| compound | system | method | remark | specific resistance added to the clean boundary's [fΩ m²] | specific resistance [fΩ m²] | mean electron reflection probability [%] | Landauer conductance per area [×10¹⁵ S/m²] |
|---|---|---|---|---|---|---|---|
| C at the Σ11 (332)[1-10] symmetric tilt grain boundary in bcc W | interstitial, 1.06 solute atoms per nm² | r2SCAN + Landauer transport | this method missed its lab check on pure metals' clean boundaries; the functionals differ widely on the added resistance; may not be converged | -0.070 | 1.67 | 58.4 | 0.3490 |